Calculated properties

Compound  System  Functional  Remark  Log10 of the rate constant of the reaction from the adsorbed state in s⁻¹ (250 °C)
amorphous Al₂O₃ surface bearing 7.2 OH groups per nm²  reaction O-[C3H9Si]* + Mo(NMe2)4 → O-Mo(NMe2)3* + [C3H9Si]NMe2 (Mo(NMe2)4 = tetrakis(dimethylamido)molybdenum) at a full inhibitor layer of (dimethylamino)trimethylsilane (bound by SiMe3(NMe2) + H* → SiC3H9* + C2H7N; 2.7 per nm²), less one molecule per cell,, 10 Pa gas pressure, 1.11 nm² cell  transition-state theory on rev-vdW-DF2//r2SCAN+rVV10  not checked against measurements; an unconfirmed saddle; one patch of a glass that a learned potential made; the slab has a lower form; with estimated vibrations  -9.6
amorphous SiO2 with 4.1 OH per nm²  reaction Mo(PhEt)2 → Mo(PhEt)* + PhEt (Mo(PhEt)2 = bis(ethylbenzene)molybdenum), 1.45 nm² cell, gas at 10 Pa  transition-state theory on optB88-vdW//r2SCAN+rVV10  r2SCAN+rVV10 missed its lab check on sticking probabilities; a lower path may exist; from a constrained structure, not a true saddle; one patch of a glass that a learned potential made; the slab has a lower form; with estimated vibrations  -9.0